CeS2 (P4/nmm): theory against experiment

Lattice constant a
- calculated, DFT (PBEsol): 4.005 Å
- calculated, DFT (r2SCAN): 4.136 Å
- expt.: 4.09 Å (tetragonal (pseudocubic))